compound & space group & case & method & remark & result \\
\hline
MgAlSiN$_3$ & P2$_1$ & - & PET-MAD-S 1.6 (machine-learned potential) & - & min. optical phonon freq. at Γ (imag. as negative) 241.3 cm⁻¹ \\
CaYCuAg & F$\bar{4}$3m & - & hybrid DFT (HSE06) & - & min. optical phonon freq. at Γ (imag. as negative) 66.24 cm⁻¹ \\
L12 Pt$_3$Ag & - & under biaxial strain of +2.4% in the (001) plane & hybrid DFT (HSE06) & - & min. optical phonon freq. at Γ (imag. as negative) 106.6 cm⁻¹ \\
15R-silicon carbide & - & +0.8% [11$\bar{2}$0] uniaxial strain & DFT (PBEsol) & - & min. optical phonon freq. at Γ (imag. as negative) 160.7 cm⁻¹ \\
W$_2$VMo & Fm$\bar{3}$m & lattice parameters set to Nb$_2$VMo values & DFT (PBEsol) & - & min. optical phonon freq. at Γ (imag. as negative) 153.1 cm⁻¹ \\
TaMo$_3$S$_4$Se$_2$Te$_2$ & P3m1 & - & r2SCAN+D3(BJ) & - & min. optical phonon freq. at Γ (imag. as negative) 16.43 cm⁻¹ \\
MgCd2ZnO4 & R3m & - & hybrid DFT (HSE06) & - & min. optical phonon freq. at Γ (imag. as negative) 38.11 cm⁻¹ \\
TiPd3Si8 & Pm-3m & on the lattice of NiPd3Si8 & DFT (r2SCAN) & - & min. optical phonon freq. at Γ (imag. as negative) -131.6 cm⁻¹ \\
Cd$_2$ZnSSe$_2$ & P3m1 & - & DFT (r2SCAN) & - & min. optical phonon freq. at Γ (imag. as negative) 23.56 cm⁻¹ \\
cadmium gallate & P$\bar{4}$2m & under biaxial strain of +2.4% in the (001) plane & DFT (r2SCAN) & - & min. optical phonon freq. at Γ (imag. as negative) 91.24 cm⁻¹; ε$_∞$ (isotropic average) 3.579; directionally averaged long-wavelength refractive index 1.892 \\
barium disilicide & P4$_3$32 & under biaxial strain of -1% in the (111) plane & SG4 & - & min. optical phonon freq. at Γ (imag. as negative) 56.67 cm⁻¹ \\
Ni$_4$Zn$_3$Al & I4/mmm & external pressure of 5 GPa & HSE03 & - & min. optical phonon freq. at Γ (imag. as negative) 165.8 cm⁻¹ \\
inverse perovskite La$_3$InO & - & +1.5% [110] uniaxial strain & hybrid DFT (HSE06) & - & min. optical phonon freq. at Γ (imag. as negative) 82.19 cm⁻¹ \\
ordered In$_{0.25}$Ga$_{0.5}$Al$_{0.25}$P & P$\bar{4}$2m & - & DFT (r2SCAN) & - & min. optical phonon freq. at Γ (imag. as negative) 86.42 cm⁻¹ \\
InGa$_4$AlSb$_6$ & P3m1 & -1.5% [11$\bar{2}$0] uniaxial strain & DFT (r2SCAN) & - & min. optical phonon freq. at Γ (imag. as negative) 28.06 cm⁻¹ \\
SnPbCl$_2$I$_2$ & P$\bar{1}$ & - & r2SCAN+rVV10 & - & min. optical phonon freq. at Γ (imag. as negative) 31.44 cm⁻¹ \\
LaYSb2B2N2 & P4mm & - & PET-OMat-S (machine-learned potential) & - & min. optical phonon freq. at Γ (imag. as negative) -180.6 cm⁻¹ \\
Cu2MnSiSe4 & I-42m & +1.6% biaxial strain in the (001) plane & DFT (PBEsol) & - & min. optical phonon freq. at Γ (imag. as negative) 50.10 cm⁻¹ \\
CaGe & Cmcm & (001) biaxial strain, ε$_∥$ = +3%, ε$_⊥$ = 0 & DFT (r2SCAN) & - & min. optical phonon freq. at Γ (imag. as negative) 76.91 cm⁻¹ \\
Cd2HfSnO6 & R3 & -1.5% biaxial strain in the (0001) plane & DFT (r2SCAN) & - & min. optical phonon freq. at Γ (imag. as negative) 88.05 cm⁻¹; ε$_∞$ (isotropic average) 4.402; directionally averaged long-wavelength refractive index 2.098; linear birefringence (e-ray index minus o-ray index) -0.034 \\
Mg$_2$PbGePAs$_3$ & P1 & lattice parameters set to Mg$_2$SnPbPAs$_3$ values & DFT (PBEsol) & - & min. optical phonon freq. at Γ (imag. as negative) 60.11 cm⁻¹ \\
Ti$_2$NbC & C2/m & - & hybrid DFT (HSE06) & - & min. optical phonon freq. at Γ (imag. as negative) 53.03 cm⁻¹ \\
K2MoF5 & P4/mmm & - & DFT (r2SCAN) & not the ground state; doubtful: two programs disagree under PBEsol & min. optical phonon freq. at Γ (imag. as negative) -52.41 cm⁻¹ \\
Sr$_2$Sb$_2$O$_2$S$_3$ & C2/m & (001) biaxial strain, ε$_∥$ = +2.4%, ε$_⊥$ = 0 & DFT (r2SCAN) & - & min. optical phonon freq. at Γ (imag. as negative) -106.9 cm⁻¹; ε$_∞$ (isotropic average) 7.678; directionally averaged long-wavelength refractive index 2.771 \\
lutetium titanate & C2/m & +3% [001] uniaxial strain & DFT (PBEsol) & - & min. optical phonon freq. at Γ (imag. as negative) 97.54 cm⁻¹ \\
AlBr2I & P-1 & at 6 GPa & r2SCAN+D3(BJ) & - & min. optical phonon freq. at Γ (imag. as negative) 63.80 cm⁻¹ \\
Sr$_2$In$_2$Si$_2$PN$_5$ & P1 & - & DFT (PBEsol) & - & min. optical phonon freq. at Γ (imag. as negative) 83.50 cm⁻¹; ε$_∞$ (isotropic average) 6.689; directionally averaged long-wavelength refractive index 2.586 \\
BaGe$_2$Sn$_3$ & P6/mmm & - & DFT (PBEsol) & - & min. optical phonon freq. at Γ (imag. as negative) 24.62 cm⁻¹ \\
EuVNiAs$_2$ & I$\bar{4}$m2 & - & MACE-MPA-0 (machine-learned potential) & doubtful: it relaxed to a cell whose proportions differ from the given one's by over 8% & min. optical phonon freq. at Γ (imag. as negative) 68.99 cm⁻¹ \\
CaPdAlSi$_2$ & I$\bar{4}$m2 & - & DFT (PBEsol) & - & min. optical phonon freq. at Γ (imag. as negative) 97.38 cm⁻¹ \\
NaRuF₆ (sodium ruthenium fluoride) & R3̄ & - & hybrid DFT (HSE06) & doubtful: it relaxed to a cell whose proportions differ from the given one's by over 8% & min. optical phonon freq. at Γ (imag. as negative) 33.23 cm⁻¹ \\
PbCdSn$_2$S$_4$ & P2/m & - & DFT (PBEsol) & - & min. optical phonon freq. at Γ (imag. as negative) 34.81 cm⁻¹ \\